With r2SCAN, we obtain for V_O + 2 H near the a-Al2O3/a-In3GaZn2O8 interface (0.4 Å into the amorphous In3GaZn2O8 from interface 1) (remark: one site in one model; one charge is only metastable; the glass itself may hold the carrier; the passivant doesn't stay bonded at the defect; the same calculation in HSE06 missed its lab check) a thermodynamic charge-state transition energy (+4/+2) measured from the valence band top of amorphous In3GaZn2O8 of 1.49 eV.
Calculations on vacant O site near the boundary between non-crystalline HfO2 and non-crystalline In3GaZn2O8 (0.7 Å into the amorphous In3GaZn2O8 from interface 2, at a site bonded to 1 Hf + 3 In) with HSE06 (remark: one site in one model; a metastable level; the glass itself may hold the carrier; this method missed its lab check) yield a thermodynamic charge-state transition energy (+1/0) measured from the valence band top of amorphous In3GaZn2O8 of 2.10 eV, an E_CBM(a-In3GaZn2O8) − ε(+1/0) of 0.16 eV, a thermodynamic charge-state transition energy (+1/0) measured from the valence band top of amorphous HfO2 of 2.09 eV and an E_CBM(a-HfO2) − ε(+1/0) of 3.46 eV.